Computed values

| Crystal | Space group | Method | CBM effective mass [m_e] |
|---|---|---|---|
| B2 Cu2 S1 Se2 Te1 | C2 | r²SCAN+D3(BJ) | 0.37 |